Computed values

Calculations on PdAu2Ga6 in Immm with r2SCAN yield a DOS at E_F of 0.36 per eV per atom.

Calculations on LaAuTe in P4/nmm with r2SCAN+rVV10 yield a DOS at E_F of 0.058 per eV per atom.

Calculations on Mn5FeCo4 in P4/mmm with r2SCAN yield a DOS at E_F of 0.65 per eV per atom.

Calculations on Pd5Bi4 in I4/m with r2SCAN yield a DOS at E_F of 0.51 per eV per atom.